HISS predicts that oxygen on the nitrogen site near the Al2O3/GaN(0001) interface (in GaN, 1.1 Å from interface 2 (GaN (000-1), N face, against Al2O3), 1 Al + 3 Ga neighbours) (remark: one site in one model; one charge is only metastable; the same calculation in HSE06 missed its lab check) has an E(+1/-1) − EV, with EV of GaN of 4.51 eV.